Formula & Space group & Theory & ΔE$_f$ [eV atom⁻¹] \\
\hline
BaMgSi & P4/nmm & r2SCAN+rVV10 & -0.5 \\